{"compound": "stannite-type GaZn2CuS4", "system": "aluminum substitutional on zinc, 1/8 substitution", "method": "r2SCAN+rVV10", "substitution energy [eV]": 1.19}
{"compound": "Sc3GaO6", "space_group": "R-3, No. 148", "system": "zirconium substitutional on scandium (site 1 of 2), 1/12 substitution", "method": "r2SCAN+rVV10", "remark": "doubtful: it includes the strain energy of another functional's geometry", "substitution energy [eV]": 2.18}